Simulation summary

Crystal & Space group & System & Theory & Formation energy ΔE$_{f}$ with the Fermi level at the center of the bandgap [eV] \\
\hline
As$_{8}$Ga$_{7}$In & #216 & Mg-for-Ga substitution (Mg$_{Ga}$), 4b site (0.5, 0.5, 0.5), under growth conditions most favorable to the defect & r2SCAN with HSE06 band edges & 0.33 \\